First-principles data

With MACE-MPA-0 (machine-learned potential), we obtain for CrFeIr2 (space group Pmm2) a compression modulus of 246 GPa. With HSE12s, we obtain for LiCo$_{2}$Si (lithium cobalt silicide) (space group Fm$\bar{3}$m) a compression modulus of 198 GPa. With MACE-MPA-0 (machine-learned potential), we obtain for BiNbO4 (space group P2/c) a compression modulus of 116 GPa. With PET-OMat-S (machine-learned potential), we obtain for TaVPd (space group P4mm) (1 + 1 superlattice) a compression modulus of 180 GPa. With DFT (LDA), we obtain for TaNbS4 (space group R3m) (1 + 1 superlattice) a compression modulus of 59 GPa. With rev-vdW-DF2, we obtain for Bi$_{2}$Se$_{2}$ICl (space group P3m1) (2/2 superlattice) a compression modulus of 23 GPa. Calculations on the Ti-Ag compound Ti$_{4}$Ag (space group I4/mmm) with MACE-MPA-0 (machine-learned potential) yield a compression modulus of 122 GPa. With MACE-MPA-0 (machine-learned potential), we obtain for Cu$_{2}$CrSbTe$_{4}$ (space group R$\bar{3}$m) (1/1 superlattice) a compression modulus of 35 GPa.